DFT results

Q: What does r²SCAN+rVV10 give for C₂₂H₂₀N₆NiS₄ (P1̄)?
A: The principal EFG component V_zz at the Ni site is -15.6 ×10²¹ V/m², the (V_xx − V_yy)/V_zz at the Ni site is 0.61, the absolute value of the nuclear quadrupole coupling constant of nickel is 61.1 MHz and the highest nuclear quadrupole resonance frequency of nickel is 32.4 MHz.

Q: What does r²SCAN+rVV10 give for Na₃LiNp₃Se₈ (R3̄m)?
A: The mean atomic volume is 26.4 Å3/atom.

Q: What does r2SCAN meta-GGA give for Sc₂MgAg (P4/mmm)?
A: The unscreened intraband plasma energy is 2.96 eV, the lowest unscreened intraband plasma energy over electric-field directions is 2.22 eV, the lowest volume plasmon energy E_p is 11.59 eV, the LSPR quality factor −ε′/ε″ (λ = 633 nm) is 0.22, the solar absorptivity of the opaque material is 42 % and the light transmittance τ_v of a 10 nm layer is 35 %.

Task: estimate the HSE06 hybrid DFT result for K₃Ag₃As₂ (R3̄m).
Answer: calculated E_g^dir 1.64 eV and calculated band gap including spin-orbit coupling 1.57 eV

Q: What does r²SCAN+rVV10 give for Tl₂GeBr₄ (C2/m)?
A: The enthalpy of formation is -0.78 eV atom⁻¹.

Task: estimate the r2SCAN meta-GGA result for Mg₂Ni₅GaB₂ (P4/mbm).
Answer: average net Bader charge per Mg atom 1.62 e, average net Bader charge per Ni atom -0.48 e, average net Bader charge per Ga atom 0.06 e and average net Bader charge per B atom -0.46 e

Q: What does r²SCAN + spin-orbit coupling give for CsCdAsSe3 (P21/c)?
A: The SOC-induced valence-band spin splitting is 0.00 meV, the VB spin-splitting coefficient α is 0.00 eV Å, the conduction-band spin splitting is 0.00 meV and the CB spin-splitting coefficient α is 0.00 eV Å.

Task: estimate the r2SCAN meta-GGA result for Sr₇CaPt₂O₁₂ (R32).
Answer: band gap pressure coefficient 10.4 meV/GPa, calculated band gap volume deformation potential -1.12 eV, calculated volume deformation potential of the minimum direct band gap -1.12 eV and bulk modulus (K) 108 GPa

Q: What does r2SCAN meta-GGA give for Ca₆In₂ON (Fm3̄m)?
A: The ε_2^inter(0.5 eV) is 3.4, the ε_2^inter(0.75 eV) is 2.0, the ε_2^inter(1 eV) is 1.6, the ε_2^inter(1.25 eV) is 1.7, the ε_2^inter(1.5 eV) is 1.6 and the ε_2^inter(2 eV) is 3.3.

Q: What does r2SCAN meta-GGA give for NaClO₃ (P2₁3)?
A: The mean Bader atomic volume of sodium is 8.8 Å³, the mean Bader atomic volume of chlorine is 10.9 Å³ and the mean Bader atomic volume of oxygen is 16.7 Å³.

Q: What does r²SCAN+U give for Ca₂MnZrO₆ (P2₁/c)?
A: The enthalpy of formation is -3.12 eV atom⁻¹.

Q: What does r2SCAN meta-GGA give for Mg₆Rh₅Sn (Immm)?
A: The Drude plasma energy ħΩ_p is 4.00 eV, the v_F,rms is 6.51 ×10⁵ m/s, the λ × ρ_0 is 21.4 ×10⁻¹⁶ Ω m², the lowest Drude plasma frequency is 3.56 eV, the largest principal plasma frequency is 4.29 eV and the product of resistivity and electron mean free path along the most favourable axis is 18.7 ×10⁻¹⁶ Ω m².